{"compound": "intermediate in the aqueous cleavage of the Ga-P bond of Ga(OH)2(H2O)-PH2 (a cluster model of GaP) by acid hydrolysis with H3O⁺", "system": "6 further explicit waters, etchant at 1 mol/L, hydrolysis; at this point: with the bond whole and no new group other than water on the metal", "method": "ωB97M-V/SMD//B3LYP-D4", "Wiberg index of the scissile Ga–P bond to the leaving group": 0.44, "intrinsic atomic orbital partial charge on the central gallium atom [e]": 1.24, "IAO partial charge of the leaving phosphorus atom [e]": 0.22}
{"compound": "first activated complex formed as HF splits the gallium–phosphorus bond of Ga(OH)2(H2O)-PH2 (a cluster mimicking GaP) in aqueous solution", "system": "no further explicit waters, etchant at 1 mol/L, a path on which the metal first binds the new group; at this point: Ga-F forms and H transfer", "method": "ωB97M-V/SMD//B3LYP-D4", "Wiberg index of the scissile Ga–P bond to the leaving group": 0.96, "intrinsic atomic orbital partial charge on the central gallium atom [e]": 1.12, "IAO partial charge of the leaving phosphorus atom [e]": -0.20, "Ga-F Wiberg bond order (forming bond)": 0.16}
{"compound": "third transition state in the aqueous cleavage of the Ga-P bond of Ga(OH)2(H2O)-PH2 (a cluster model of GaP) by acetic acid", "system": "3 further explicit waters, etchant at 1 mol/L, a path on which the metal first binds the new group; at this point: Ga-P breaks", "method": "ωB97M-V/SMD//B3LYP-D4", "Wiberg index of the scissile Ga–P bond to the leaving group": 0.21, "intrinsic atomic orbital partial charge on the central gallium atom [e]": 1.30, "IAO partial charge of the leaving phosphorus atom [e]": 0.12}
{"compound": "the first transition state in the aqueous cleavage of the Ga-P bond of Ga(OH)2(H2O)-PH2 (a cluster model of GaP) by acid hydrolysis with H3O⁺", "system": "3 further explicit waters, etchant at 1 mol/L, hydrolysis; at this point: H transfer", "method": "ωB97M-V/SMD//B3LYP-D4", "Wiberg index of the scissile Ga–P bond to the leaving group": 0.80, "intrinsic atomic orbital partial charge on the central gallium atom [e]": 1.20, "IAO partial charge of the leaving phosphorus atom [e]": 0.04}